Computed values

HSE06 run on ordered Sc0.5Al0.5N in P4/mmm finished: calculated largest energy gap near the Fermi level = 1.813 eV, calculated ε(lowest unoccupied) − ε(highest occupied) = 1.813 eV
PBE run on Ga2Al2Se5S in Cm (remark: doubtful: it includes the strain energy of another functional's geometry) finished: formation enthalpy = -0.6 eV per atom
PBE run on NaHFCl in R3m, (11-20) facet, 10.2 Å thick film finished: conduction band minimum below the vacuum level = 2.1 eV
PBE run on Mg2HgZn2Te5 in R3m, (11-20) facet, 4.5 Å thick film finished: conduction band minimum below the vacuum level = 3.4 eV